Computed values

CuInS$_2$, slab model of the (010) surface, thickness t ≈ 8 Å (ordered-cell indices)
functional: MGGAC
IP: 5.37 eV

monoclinic Ag$_2$B$_2$SSe$_3$(100) surface (space group C2), 4.5 Å thick film
functional: HLE17
IP: 6.75 eV